Calculated properties

Compound	System	Theory	Remark	Result
Si(100)-2×1 saturated with one OH and one H per dimer (OH groups aligned on one side of the row)	band of the antisymmetric C-H stretch of CH3 bonded to C (6 modes per cell) at the reacting site after the step O-H* + Hf(NEtMe)4 → O-Hf(NEtMe)3* + HNEtMe, cell area 1.2 nm²	PBEsol	not checked against measurements; the product may have lower forms	infrared intensity (per cell, field normal to the surface) 26 km/mol
hydroxylated α-cristobalite SiO2(101) (single silanols, 4.9 OH/nm²)	band of the bend of OH bonded to Si (mixed with the Si-O stretch of OH bonded to Si; one mode per cell) at the reacting site before the step O-SiH3* + H2O → O-SiH2(OH)* + H2 (earlier: SiH3(NiPr2) binds at O-H and loses NiPr2 as HNiPr2), cell area 1.6 nm²	PBEsol	not checked against measurements; rough, from few k-points	infrared intensity (per cell, summed over both in-plane directions) 170 km/mol
β-Si3N4(0001) with NH2 and NH coverages of 6.0 and 6.0 nm⁻²	band of the symmetric N-C stretch of CH3 bonded to N (mixed with the rock of CH3 bonded to N; 2 modes per cell) at the reacting site after the step N-H* + HfCp(NMe2)3 → N-Hf(C5H5)(NMe2)2* + HNMe2, cell area 1.5 nm²	PBEsol	not checked against measurements; the product may have lower forms	infrared intensity (per cell, field normal to the surface) 11 km/mol